First-principles data

crystal & functional & work of separation [J/m²] \\
\hline
Y$_3$Si$_5$ contact to 3 × 10²⁰ cm⁻³ doped Si with Lu as the first layer & PBE & 2.57 \\
TiC-gated stack of 2.1-nm-thick HfO$_2$ on 0.7-nm-thick SiO$_2$ with 4 N at the second atomic plane and with 3 of the O-plane sites and 4 of the contact-plane sites left empty & PBEsol & 10.5 \\